First-principles data

DD-r2SCANH with spin-orbit coupling gives Cs2Rb2PdTe2Cl2 (Cmmm) an offset of the lowest direct gap above the band gap computed with DD-r²SCANH of 0.94 eV. DD-r2SCANH with spin-orbit coupling gives Ba4Sr5B6N12 (P-43m) an offset of the lowest direct gap above the band gap computed with DD-r²SCANH of 0.00 eV. DD-r2SCANH gives Li2CaMgAl2N4 (P1) an offset of the lowest direct gap above the band gap computed with DD-r²SCANH of 0.00 eV. DD-r2SCANH with spin-orbit coupling gives CsZn2AlTe4 (C2221) an offset of the lowest direct gap above the band gap computed with DD-r²SCANH of 0.04 eV. DD-r2SCANH predicts that Li2MgO2 (P-3m1) has an offset of the lowest direct gap above the band gap computed with DD-r²SCANH of 0.00 eV. DD-r2SCANH with spin-orbit coupling gives Sr3Al2O3(BO3)2 (P-3m1) an offset of the lowest direct gap above the band gap computed with DD-r²SCANH of 0.07 eV. DD-r2SCANH with spin-orbit coupling gives Ag2CdSnSe4 (I-4) an offset of the lowest direct gap above the band gap computed with DD-r²SCANH of 0.00 eV. DD-r2SCANH with spin-orbit coupling gives K4PbI6 (R-3c) an offset of the lowest direct gap above the band gap computed with DD-r²SCANH of 0.04 eV. DD-r2SCANH with spin-orbit coupling gives Cu2CdSiSe4 (I-42m) an offset of the lowest direct gap above the band gap computed with DD-r²SCANH of 0.00 eV. DD-r2SCANH with spin-orbit coupling predicts that LiZnBeAlS4 (I-4) has an offset of the lowest direct gap above the band gap computed with DD-r²SCANH of 0.00 eV. DD-r2SCANH with spin-orbit coupling gives Rb2CuAs (Cmcm) an offset of the lowest direct gap above the band gap computed with DD-r²SCANH of 0.00 eV. DD-r2SCANH predicts that CaB2O4(I) has an offset of the lowest direct gap above the band gap computed with DD-r²SCANH of 0.11 eV.